{"compound": "fluorine incorporated in place of oxygen in an amorphous oxide of In, Ga and Zn in the atomic ratio 1:2:1", "system": "at an O site originally bonded to Ga at 1.83 Å, In at 2.06 Å, Zn at 2.19 Å, Fermi level at the conduction band minimum, against ½F2 and ½O2", "method": "HISS", "remark": "a learned potential made the glass; not checked against measurements; one site in one model; may include the glass's own relaxation", "formation energy at charge +1 [eV]": -0.88}